Simulation summary

According to optB88-vdW//rev-vdW-DF2, the reaction Co(iPr-dad)2(g) + Al(CH3CH(CH2)CH3)3(g) → CoAl(s) + 8 CH3CCH(g) + 4 HCN(g) + 23/2 H2(g) (iPr-dad: 1,4-diisopropyl-1,4-diazabutadiene) (remark: this method missed its lab check, putting depositions too far uphill) has an electronic reaction energy of 26.11 eV, a reaction free energy with each gas at 1 bar (200 °C) of 7.35 eV, a reaction free energy with each gas at 1 bar (300 °C) of 4.15 eV and a reaction free energy with each gas at 1 bar (400 °C) of 0.94 eV. At the r2SCAN + T-matrix and Boltzmann transport level, H incorporated on the O sublattice (H_{O}) in alpha-beryllium monoxide (+1 charge state, 1 × 10²⁰ defects per cm³, excluding scattering by free carriers, isotropic average) (remark: this method missed its lab check on dopants that give free carriers; the defect's scattering is probably a little low) shows a lattice thermal conductivity at 300 K (with only the defect's force-constant change) of 198 W/(m K).